Calculated properties

When trigonal PbCd2S3 in P-3m1, trigonal is calculated with r²SCAN+rVV10, the magnetization M is 0.00 μ_B/atom.
We ran a learned potential, on a structure that the potential relaxed and DFT didn't on Na3ScO3 in C2/m and found that its V_MLIP (MLIP-relaxed geometry, not DFT-relaxed) is 14.99 Å³ per atom, its ΔEf with both energy and relaxation from an ML potential instead of DFT is -2.270 eV atom⁻¹ and its ML-potential decomposition energy (negative if stable, structure relaxed by the potential and not by DFT) is 170 meV/atom.
We ran r2SCAN on trigonal Dy2O2(CN2) in P-3m1, trigonal and found that its electronic dielectric permittivity εel (r2SCAN meta-GGA) is 3.84.
We ran r2SCAN on tetragonal Rb3CuZn2Mo4O16 in I-42d, tetragonal and found that its ρ_calc is 4.30 g/cm3, its energy relative to competing phases is 9 meV/atom and its cohesive energy per atom is 5.00 eV atom⁻¹.